Simulation summary

Crystal	Symmetry	Functional	Result
Ga₄Ca₂Sr	Immm, #71	DFT (r2SCAN)	length of lattice vector a 4.249 angstrom; lattice parameter b 4.625 angstrom; length of lattice vector c 18.61 angstrom; density ρ 4.055 g/cm3; avg. NN distance rNN 2.832 angstrom
Al₂Bi₂SrO₇	R32, #155	DFT (r2SCAN)	length of lattice vector a 5.433 angstrom; length of lattice vector c 23.37 angstrom; density ρ 5.600 g/cm3; avg. NN distance rNN 1.878 angstrom